Calculated properties

AlNi3 [No. 221], V_Al–B complex, B neighboring 8 Ni, incl. Al vacancy formation, μ_B from B2H6 with H2 as product, μ_Al from pure Al
functional: PBEsol on rescaled r2SCAN geometries
remark: not checked against measurements; run without spin, though r2SCAN would give the crystal moments
E_sol (no ZPE): 2.45 eV
zero-point-corrected dissolution energy (zero-point term from r²SCAN): 2.07 eV

reaction Mo(Cp)* → Mo(cyclo[CCHCHCHCH])* + H* on Si-terminated tetragonal MoSi2(112)
functional: harmonic transition-state theory on optB88-vdW//rev-vdW-DF2
remark: the same calculation in rev-vdW-DF2 missed its lab check on barriers
log10 k_fwd (s⁻¹) at 200 °C: -8.7
log10 k_fwd (s⁻¹) at 300 °C: -5.0
log10 k_fwd (s⁻¹) at 400 °C: -2.3
log10 of the reverse rate constant in s⁻¹ at 300 °C, per site at unit coverages: -4.1

wurtzite GaN with Mg on 16.7% of the cation sites and Nb on 8.33% of the cation sites, stress-free, one quasi-random Ga36Mg8Nb4N48 cell
functional: LDA
remark: not checked against measurements
stiffened longitudinal acoustic velocity along c: 7.56 km/s

bare (0001)-oriented ruthenium surface, surface Ru atom (bonded to H and 9 Ru; level with the adsorbate-free surface's top heavy atom; one of 3 alike) beside the adsorbed product of the step Pt(MeCp)Me3 → C9H15Pt* + H* (Pt(MeCp)Me3 dissociates at a C-H bond of the ring's methyl), surface coverage 0.99 nm⁻²
functional: r2SCAN on r2SCAN+rVV10 geometries
remark: the product may have lower forms
ground-state Bader charge of Ru: 0.00 e
q_Bader(Ru) with the core hole (hole charge included): -0.28 e
initial-state ΔBE(Ru 3d5/2) range across like atoms (max − min): 0.07 eV

a free-standing (001) film of 8 cation layers cut from polar orthorhombic (Pca21) ZrO2, polar axis c, in-plane lattice relaxed, with areas as cut, bare, faces named by its polarization as cut
functional: one-shot HSE06 on r2SCAN+rVV10 orbitals and geometries
remark: not checked against measurements; the film left that phase as it relaxed, and what it became depends on the search
surface excess energy per unit area relative to the parent crystal, averaged over both sides: 1.019 J/m²
total energy relative to the bulk m-phase (P21/c): 274.6 meV per cation

the reaction SiHBr* → SiBr* + H* on Si-terminated TiSi(210) (axes b < c < a)
functional: RPBE//rev-vdW-DF2
barrier height from the adsorbed reactant to the transition state: 0.45 eV

NHNH(a) → NHN(a) + H(a) on the Rh(211) facet
functional: r2SCAN+rVV10//rev-vdW-DF2
remark: not checked against measurements; the slab's lower magnetic state isn't used
reaction energy for separately adsorbed reactants and products: -0.31 eV

gas-phase dissociative ionization e⁻ + Ir(Me-amd)(CO) → Ir(Me-amd)⁺ + CO + 2 e⁻, Me-amd: N,N'-dimethylacetamidinato
functional: PBE0-D3(BJ)//ωB97X-D3(BJ)
remark: not checked against measurements
thermodynamic threshold energy at 0 K: 9.34 eV

initially bare InP(110), after adsorbing 2.0 HF per nm², 1.47 nm² cell
functional: r2SCAN+rVV10
remark: a rebuilt layer, which a real surface needn't reach
back bonds broken per computational cell: 2

C [Fd-3m], Be on C's site, charge -2, no free-carrier scattering, 1e20 defects/cm³
functional: PBEsol (partly with r2SCAN force constants) + T-matrix and Boltzmann transport
remark: the same calculation in r2SCAN missed its lab check on dopants that give free carriers; from a small supercell, whose images affect the defect strongly
phonon thermal conductivity at 200 K: 2830 W/m-K
phonon thermal conductivity at 400 K: 950 W/m-K
phonon thermal conductivity at 600 K: 666 W/m-K

reduced-density amorphous InGaZnO4 (ρ = 4.75 g cm⁻³), O atom (bonded to 3 In and 1 Zn at 2.10 to 2.43 Å), quenched sample no. 3, free of defects
functional: HSE06 on r2SCAN geometries
remark: such values missed their lab check; a learned potential made the glass
¹⁷O quadrupole coupling constant (C_Q): 3.15 MHz

gas-phase reaction TaCpCl4 → TaCpCl3 + Cl
functional: PBE0-D3(BJ)
interatomic distance from tantalum to the chlorine atom of the leaving ligand in the reactant: 2.348 Å
total bond order to the leaving ligand (Wiberg-Mayer analysis): 0.89
relaxed bond stiffness (inverse compliance) of the bond being cleaved: 176 N/m
net Bader charge on the leaving group in the reactant: -0.58 e
electronic dissociation energy with fragments kept at their geometries in the reactant: 431 kJ mol⁻¹

CCCHCHCCHO adsorbed on Mo(111)
functional: rev-vdW-DF2
remark: this method missed its lab check
formation energy w.r.t. CH4(g) + H2O(g) + H2(g): 4.42 eV

Al(EtCp)Cl2 adsorbed on Al/Ir-terminated IrAl(110)
functional: rev-vdW-DF2
ΔZPE of adsorption: -0.02 eV
net QTAIM charge on the adsorbate: -0.28 e
work function change upon adsorption at one adsorbate per 1.79 nm²: -0.20 eV
highest unscaled harmonic adsorbate frequency ω_max: 3063 cm-1

MeOH adsorbed on TiN(111), with a full layer of O in the places of the next N, molecular adsorption, coverage 1.08 nm⁻²
functional: RPBE
remark: the slab relaxes otherwise than in r2SCAN+rVV10; an idealized termination
d_min(O_ads-Ti_surf): 2.14 Å

Pca2_1 Hf0.5Zr0.5O2 (011) slab in vacuum (8 cation layers), polar axis c, Hf and Zr in alternate planes, in-plane lattice relaxed, with areas as cut, with 1 × (OH⁻ added on the positive face and H⁺ added on the negative face) per 37 Å² cell
functional: r2SCAN on r2SCAN+rVV10 geometries
remark: not checked against measurements; rough, as the bare film leaves this phase
H2O adsorption energy per pair of charges placed on the faces, relative to the clean slab (negative if exothermic): 0.298 eV

ZrAl3-type Pd3In [I4/mmm], r2SCAN structure
functional: r2SCAN + SOC
ρ₀λ product along a (constant mean free path approximation): 29.3 ×10⁻¹⁶ Ω m²
c-axis ρ₀λ figure of merit in the constant-mean-free-path approximation: 35.2 ×10⁻¹⁶ Ω m²
product of bulk resistivity and electron mean free path ρ_0λ (constant λ, conductivity averaged over directions): 31.0 ×10⁻¹⁶ Ω m²

rutile MgF2 [P42/mnm], La on Mg's site
functional: r2SCAN with HSE06 band edges
remark: a further charge may be stable; this method missed its lab check
highest stable charge state: 1 e
lowest charge state that is stable: 0.00 e

Ag [Fm-3m], free-standing 1.55 nm diameter [100] nanowire, 45 atoms per repeat
functional: r²SCAN
fraction of bulk bonds broken in the ideal cut (bond cutoff 3.48 Å): 19 %
undercoordinated atom fraction (as cut, before relaxation): 53 %

amorphous In-Zn-O with In:Zn = 5:1, In atom (neighbours O at 2.09, 2.13, 2.18, 2.25 and 2.32 Å; nearest metal Zn at 3.34 Å; 2.73 Å from the defect) at an O vacancy (charge +2; the missing O was bonded to 4 In and 1 Zn; nearest metals Zn at 2.2 Å, In at 2.5 Å, In at 2.6 Å, In at 2.7 Å and In at 2.8 Å)
functional: r2SCAN ΔSCF
remark: not checked against measurements; a learned potential made the glass; without the cell's charged background, about 0.2 eV higher per unit of positive charge
XPS chemical shift ΔE_b of the In 3d level relative to its mean in the defect-free film: 0.46 eV

A-type La2O3, V_{La}-Ti_{La} pair, most stable configuration on the diffusion path
functional: r²SCAN
remark: not checked against measurements
lowest principal value of the elastic dipole tensor for q = -2, E_F = E_VBM (positive = expansive): -5.3 eV
P_2 (principal elastic dipole components ordered P_1 ≤ P_2 ≤ P_3, positive = expansive), q = -2, E_F = E_VBM: -2.0 eV
P_1 in the -2 charge state for E_F = E_v (elastic dipole principal values ordered P_1 ≥ P_2 ≥ P_3, positive for dilatation of the crystal): 0.7 eV

the aqueous cleavage of the Ga-O bond of Ga(OH)2(H2O)-OZn(OH)(H2O)2 (a cluster model of an oxide of In, Ga, Zn or Sn, such as IGZO or ITO) by water, 3 further explicit waters, in pure water, hydrolysis
functional: ωB97M-V/SMD//B3LYP-D4
remark: this method missed its lab check; the metal has fewer neighbors than in many solids, so may react far more easily than its film; the metal may hold too few waters; ωB97M-V's barriers on metals are below measured ones; forms with a further bridge, which can be much lower, were left out
effective activation Gibbs energy at 25 °C (maximum rise above the lowest preceding minimum, reactants included): 46.1 kJ mol⁻¹
log₁₀(k_TST/s⁻¹) per bond (pure H₂O, 25 °C): 4.7

BN* → B* + N* on the Si-terminated IrSi(011) surface (b < a < c setting)
functional: harmonic transition-state theory on r2SCAN+rVV10//rev-vdW-DF2
remark: the same calculation in rev-vdW-DF2 missed its lab check on barriers
log10 k_fwd (s⁻¹) at 200 °C: -18.1
log10 k_fwd (s⁻¹) at 300 °C: -12.6
log10 k_fwd (s⁻¹) at 400 °C: -8.8
log10 of the reverse rate constant in s⁻¹ at 300 °C, per site at unit coverages: 8.9

gas-phase Cl-loss channel [GeCl(OH)3]⁺ → [Ge(OH)3]⁺ + Cl
functional: ωB97M-V//ωB97X-D3(BJ)
remark: not checked against measurements
dissociation energy D_0: 0.77 eV

amorphous In-Zn-O with In:Zn = 1:1, O atom (neighbours Zn at 1.85 Å (which has 3 O), In at 2.09 Å (5 O), Zn at 2.10 Å (4 O), Zn at 2.22 Å (4 O); 2.76 Å from the defect) at an O vacancy (charge 0; the missing O was bonded to 2 In and 3 Zn; nearest metals Zn at 1.7 Å, In at 2.0 Å, Zn at 2.2 Å, Zn at 2.6 Å and In at 2.6 Å), broadening = 1 eV, energy calibrated to expt. ZnO peak
functional: LAK with a full core hole on r2SCAN geometries
remark: not checked against measurements; a learned potential made the glass
σ_peak (O K-edge absorption, 1st of 3 peaks): 0.96 Mb
O K-edge XANES peak height (absolute cross section, 2nd of 3 peaks): 0.72 Mb
σ_peak (O K-edge XAS, peak 3 of 3): 0.41 Mb

amorphous indium gallium zinc oxide with an atomic ratio of In:Ga:Zn = 10:1:1, In atom (bonded to 6 O; to 5 O without the defect; 2.76 Å from the defect) at interstitial H (charge -1; as a hydroxyl; nearest metals In at 2.5 Å, In at 2.6 Å, In at 2.8 Å, In at 2.8 Å and Zn at 3.4 Å)
functional: LAK on r2SCAN geometries
remark: such values missed their lab check, which had only other elements; a learned potential made the glass; it may ionize in a larger cell; metals trap two of the electrons, and in HSE06 such forms are almost never as stable as charge +1; the sign means little, as η is near 1
quadrupole coupling constant C_Q of ¹¹⁵In: 153 MHz

gaseous BCl2BCl
functional: ωB97M-V//ωB97X-D3(BJ)
remark: not checked against measurements
adiabatic ionization potential: 7.52 eV

gas-phase dissociative electron attachment e⁻ + Pd(allyl)2 → Pd(allyl) + allyl⁻
functional: B2GP-PLYP-D3(BJ)//ωB97X-D3(BJ)
remark: not checked against measurements
thermodynamic threshold energy at 0 K: 2.73 eV

isolated Zr⁰–Lu⁰ atom pair, lowest-energy state found, with respect to the isolated atoms
functional: scalar-relativistic r2SCAN
remark: not checked against measurements; r2SCAN's free Zr atom has a configuration that isn't the lowest in CCSD(T)
interaction energy at a separation of 1.1 Å: 133.3 eV
interaction energy at a separation of 1.2 Å: 84.27 eV
interaction energy at a separation of 1.3 Å: 53.66 eV
interaction energy at a separation of 1.4 Å: 34.27 eV
interaction energy at a separation of 1.5 Å: 21.56 eV
interaction energy at a separation of 1.6 Å: 13.30 eV

wurtzite AlN [P63mc], B on Al's site
functional: r2SCAN with HSE06 band edges
highest stable charge state: 1 e
lowest charge state that is stable: 0.00 e

solid Ti(C9H13)(C5H5)Cl2 (C9H13 has SMILES CCCCc1ccc[cH-]1), molecular crystal, space group Pna21, 4 formula units per primitive cell, hypothetical packing copied from the Zr analogue
functional: r2SCAN-D4//rev-vdW-DF2
remark: the same calculation in rev-vdW-DF2 missed its lab check on differences between like compounds
static energy of sublimation ΔE_sub, phonons and molecular vibrations excluded: 118.0 kJ mol⁻¹
ΔH_sub(298 K) estimated as ΔE_static − 2RT: 113.0 kJ mol⁻¹
change in D4 dispersion energy on sublimation (static, gas minus crystal): 64.4 kJ mol⁻¹

anatase TiO2:In (2 In replacing Ti, 1 O vacancy, 8-formula-unit cell), relaxed to zero stress, lowest-energy configuration sampled, SG P1
functional: r2SCAN+rVV10
remark: not checked against measurements; the anatase cell is probably only metastable; the anatase cell is partly reconstructed
calculated bandgap energy: 3.16 eV